Computed values

Within r2SCAN+rVV10 on rev-vdW-DF2 geometries, an ordered monolayer of the carboxylic acid C5H10O2 (R-COOH → RCOO* + ½ H2, R = butyl) on pristine (110) facet of Ta (remark: this kind of calculation missed its lab check; at one density or more, a carboxylate has bent over, and binds through its carbon too) is found to have a most favourable monolayer density in terms of energy per molecule (of 3.72, 4.35 and 5.21) of 4.35 molecules/nm². An ordered monolayer of the amine C10H6F17N (R-NH2 → RNH2*, R = 1H,1H,2H,2H-perfluorodecyl) on uncoated Cu2O(111) substrate was studied in BEEF-vdW on rev-vdW-DF2 geometries (remark: this kind of calculation missed its lab check; a non-stoichiometric surface may be more stable; at one density or more, includes a rearrangement of the surface; at one density or more, the reference surface relaxed to a lower form), where its most favourable monolayer density in terms of energy per molecule (of 1.61, 2.15 and 3.23) equals 3.23 molecules/nm². Within rev-vdW-DF2, an ordered monolayer of the phosphonic acid C12H27O3P (R-PO(OH)2 → RPO3H* + H*, R = dodecyl, H* on a surface anion) on bare monoclinic HfO2(-111) (remark: this kind of calculation missed its lab check; at one density or more, a proton has passed between the heads, so the equation gives their average form; at one density or more, protons moved, so the layer isn't quite the equation's product) is found to have a packing density with the lower energy per molecule (2.29 vs. 4.58) of 2.29 molecules/nm². Within r2SCAN+rVV10 on rev-vdW-DF2 geometries, an ordered monolayer of the alkyne C6H10 (R-C≡CH → RCC* + ½ H2, R = butyl) on pristine (0001) facet of Co (remark: this kind of calculation missed its lab check) is found to have a most favourable monolayer density in terms of energy per molecule (of 3.81, 4.76 and 5.44) of 3.81 molecules/nm². Within r2SCAN+rVV10 on rev-vdW-DF2 geometries, an ordered monolayer of the sulfonic acid C4H10O3S (R-SO3H → RSO3* + ½ H2, R = butyl) on pristine (0001) facet of Ru (remark: this kind of calculation missed its lab check) is found to have a most favourable monolayer density in terms of energy per molecule (of 3.17, 3.97 and 4.54) of 4.54 molecules/nm². An ordered monolayer of the amine C6H7N (R-NH2 → RNH2*, R = phenyl) on uncoated TiN(100) substrate was studied in BEEF-vdW on rev-vdW-DF2 geometries (remark: this kind of calculation missed its lab check), where its most favourable monolayer density in terms of energy per molecule (of 3.2, 3.74 and 4.48) equals 3.20 molecules/nm². Within optB88-vdW on rev-vdW-DF2 geometries, an ordered monolayer of the phosphonic acid C12H24F3O3P (R-PO(OH)2 → RPO3H* + H*, R = 12,12,12-trifluorododecyl, H* on a surface anion) on WO3(001) (monoclinic, clean surface) (remark: this kind of calculation missed its lab check; at one density or more, protons moved, so the layer isn't quite the equation's product) is found to have a packing density with the lower energy per molecule (1.84 vs. 3.69) of 3.69 molecules/nm². An ordered monolayer of the thiol C10H5F17S (R-SH → RS* + ½ H2, R = 1H,1H,2H,2H-perfluorodecyl) on pristine (100) facet of Cu was studied in rev-vdW-DF2 (remark: this kind of calculation missed its lab check; without the metal adatoms that real thiolates bind), where its most favourable monolayer density in terms of energy per molecule (of 2.25, 2.63 and 3.16) equals 2.63 molecules/nm². An ordered monolayer of the alkene C14H28 (Si-H* + R-CH=CH2 → Si-CH2CH2R*, R = dodecyl) on H/Si(111) (1 ML, on-top sites) was studied in rev-vdW-DF2 (remark: this kind of calculation missed its lab check), where its most favourable monolayer density in terms of energy per molecule (of 3.13, 3.91 and 5.21) equals 3.91 molecules/nm². Within BEEF-vdW on rev-vdW-DF2 geometries, an ordered monolayer of the phosphonic acid C18H39O3P (R-PO(OH)2 → RPO3* + H2, R = octadecyl) on pristine (110) facet of Mo (remark: this kind of calculation missed its lab check) is found to have a most favourable monolayer density in terms of energy per molecule (of 3.58, 4.09 and 4.77) of 3.58 molecules/nm². An ordered monolayer of the silanetriol C6H8O3Si (O-H* + R-Si(OH)3 → O-Si(OH)2R* + H2O, R = phenyl) on silanol-terminated alpha-quartz SiO2(0001) (9.7 OH nm⁻², all geminal) was studied in rev-vdW-DF2 (remark: this kind of calculation missed its lab check; the silanes aren't cross-linked; at one density or more, includes a rearrangement of the surface), where its packing density with the lower energy per molecule (3.25 vs. 4.87) equals 4.87 molecules/nm². An ordered monolayer of the thiol C8H18S (R-SH → RS* + ½ H2, R = octyl) on pristine (110) facet of W was studied in rev-vdW-DF2 (remark: this kind of calculation missed its lab check), where its most favourable monolayer density in terms of energy per molecule (of 3.54, 4.04 and 4.72) equals 4.04 molecules/nm². An ordered monolayer of the thiol C8H18S (R-SH → RS* + H*, R = octyl, H* on a surface anion) on clean anatase TiO2(101) surface was studied in r2SCAN+rVV10 on rev-vdW-DF2 geometries (remark: this kind of calculation missed its lab check; at one density or more, protons moved, so the layer isn't quite the equation's product), where its most favourable monolayer density in terms of energy per molecule (of 2.58, 3.45 and 5.17) equals 2.58 molecules/nm². An ordered monolayer of the carboxylic acid C7H6O2 (R-COOH → RCOO* + H*, R = phenyl, H* on a surface anion) on ZrO2(-111) (monoclinic, clean surface) was studied in optB88-vdW on rev-vdW-DF2 geometries (remark: this kind of calculation missed its lab check), where its packing density with the lower energy per molecule (2.25 vs. 4.51) equals 2.25 molecules/nm². An ordered monolayer of the carboxylic acid C13H26O2 (R-COOH → RCOO* + ½ H2, R = dodecyl) on pristine (111) facet of Ag was studied in rev-vdW-DF2 (remark: this kind of calculation missed its lab check), where its most favourable monolayer density in terms of energy per molecule (of 3.97, 4.63 and 5.56) equals 5.56 molecules/nm². Within rev-vdW-DF2, an ordered monolayer of the phosphonic acid C11H23O3P (R-PO(OH)2 → RPO3H* + H*, R = undec-10-enyl, H* on a surface anion) on clean α-Al2O3(0001) surface (remark: this kind of calculation missed its lab check; at one density or more, protons moved, so the layer isn't quite the equation's product; at one density or more, includes a rearrangement of the surface) is found to have a most favourable monolayer density in terms of energy per molecule (of 2.56, 3.41 and 5.11) of 2.56 molecules/nm². Within rev-vdW-DF2, an ordered monolayer of the phosphonic acid C6H7O3P (R-PO(OH)2 → RPO3H* + ½ H2, R = phenyl) on pristine (111) facet of Au (remark: this kind of calculation missed its lab check; without the herringbone reconstruction) is found to have a most favourable monolayer density in terms of energy per molecule (of 3.43, 3.92 and 4.58) of 4.58 molecules/nm².